Calculated properties

| compound | symmetry | case | theory | remark | result |
|---|---|---|---|---|---|
| CH3N3O2Se | P-1 | P = 8 GPa | rVV10 | without LO-TO splitting | highest optical phonon frequency at Γ 3158 cm⁻¹ |
| AlC3Cr2Ta2 | P6_3/mmc | -1% equibiaxial strain in (0001) | PBEsol+DMFT | - | maximum long-time d-shell magnetic moment in the paramagnetic phase 0.556 μ_B; maximum equal-time d-shell moment 1.998 μ_B; quasiparticle mass enhancement 1.528 |
| YHBrI | P-3m1 | - | MS-B86bl | - | effective mass of electrons 0.97 m0 |
| MnNi4P3Y2 | P-4m2 | - | PBEsol | - | cell length a 3.828 Å; c-axis length 9.483 Å; ρ 6.698 g cm⁻³; average nearest-neighbour interatomic distance 2.383 Å |